compound, case, method, remark, "common logarithm of the rate constant of the back reaction in s⁻¹ per site, at 300 °C and unit coverages"
the reaction NH3* + F* → NH2* + HF* on Mo(110) precovered with 10.7 F per nm², 1.12 nm² cell, harmonic transition-state theory on rev-vdW-DF2, "this method missed its lab check on clean surfaces' barriers; an adsorbed state may be short-lived; the layer has a lower arrangement that the search missed; the layer rearranges into a higher form than its reference, and a lower one may exist", 9.8